Calculated properties

| crystal | space group | system | functional | remark | result |
|---|---|---|---|---|---|
| scandium aluminum nitride ScAl₇N₈ | Cm | Si dopant on a Sc site, an ordered alloy | DD-RSH-CAM | - | d_min(Si–N), q = +1 1.77 Å; distance of the Si atom from the lattice site, charge +1 0.05 Å; d_min(Si–N), q = 0 1.76 Å; distance of the Si atom from the lattice site, charge 0 0.05 Å |
| BN | F-43m | Si at an interstitial site | r2SCAN | the guest may have taken a host atom's site | d_min(Si–N), q = +2 1.66 Å; d_min(Si–N), q = 0 1.71 Å |
| yttrium aluminum nitride YAl₃N₄ | Cm | Si at an interstitial site, an ordered alloy | r2SCAN | this charge state isn't settled | d_min(Si–N), q = -1 1.76 Å; d_min(Si–N), q = -2 1.71 Å |
| gallium aluminum nitride GaAl₇N₈ | Cm | Si at an interstitial site, an ordered alloy | HSE06 | - | d_min(Si–N), q = +4 1.72 Å; d_min(Si–N), q = +2 1.78 Å; d_min(Si–N), q = 0 1.78 Å; d_min(Si–N), q = -1 1.70 Å; d_min(Si–N), q = -2 1.78 Å |